DFT results

Within SCC-DFTB (tight binding), hexagonal diamond Si ((10-10) biaxial strain, ε = -0.5%) is found to have a computed direct gap E_g,dir of 1.322 eV. When unstrained Si (Fd-3m) is measured, the smallest direct gap is 3.48 eV.

WSe3 in Pm-3m, #221 was studied in DFT-PBE, where its cell volume per atom equals 30.4 Å³/atom.

Within HSE06@PBE, Mo2W2S7Se in Pm, #6 ((001) biaxial strain, ε = -0.8%) is found to have a computed direct gap E_g,dir of 1.855 eV.

Within DFT-PBEsol, Ru3Pt in Imm2 is found to have a cell volume per atom of 13.7 Å³/atom.